Task: estimate the r²SCAN result for CrPTe (space group P213).
Answer: formation energy -0.35 eV per atom

Q: What does r²SCAN give for Be8OsMo3 (space group P3m1, #156)?
A: The formation energy is -0.36 eV per atom.

Q: What does r2SCAN+rVV10 shifted to the HSE06 gap give for Rb2Tl3Br5 (space group C2/m)?
A: The lowest photon energy with direct absorption coefficient α_dir ≥ 1 μm⁻¹ is 3.55 eV, the theoretical optical absorption onset relative to E_g is 0.20 eV, the lowest photon energy with direct absorption coefficient α_dir ≥ 10 μm⁻¹ is 4.22 eV, the 589 nm absorption coefficient due to k-conserving transitions is 0.00 per μm and the ideal solar cell efficiency for a 0.5 μm thick absorber with direct absorption only is 1.0 %.

Task: estimate the r²SCAN result for Al3Ni4V (space group P4/mmm, #123).
Answer: elastic tensor component C11 328 GPa, elastic tensor component C12 68.7 GPa, elastic tensor component C13 149 GPa, elastic tensor component C33 241 GPa, elastic tensor component C44 121 GPa and elastic tensor component C66 32.8 GPa

Q: What does r²SCAN give for Zn2Cu2Ni3 (space group C2/m, #12)?
A: The d_NN(Ni–Zn) is 2.47 Å and the d_NN(Ni–Cu) is 2.48 Å.

Q: What does r²SCAN give for CoMnTaTi (space group P4mm, #99)?
A: The absolute value of eQV_zz/h at the tantalum nucleus is 490 MHz, the highest Ta NQR frequency is 105 MHz, the EFG V_zz (Mn) is 1.03 ×10²¹ V/m², the asymmetry parameter of the electric field gradient at Mn is 0.00, the absolute value of eQV_zz/h at the manganese nucleus is 8.24 MHz and the highest Mn NQR frequency is 2.47 MHz.

Task: estimate the r²SCAN result for Ni2S (space group C2/c, #15).
Answer: real permittivity ε′ at 633 nm 0.41 and imaginary part of the dielectric function at 633 nm 21

Q: What does r2SCAN+U give for A-site-ordered perovskite Fe4Cu3ErO12?
A: The μ_net without 4f moments is 0.00 μB per formula unit.